| Formula | Symmetry | Case | Theory | Median speed (heat carriers along the best direction) [km/s] | Median lifetime (heat carriers along the best direction) [ps] |
|---|---|---|---|---|---|
| Ba2 Cu2 O13 P2 Te2 | C2/c | at T = 300 K | r²SCAN | 1.8 | 5.0 |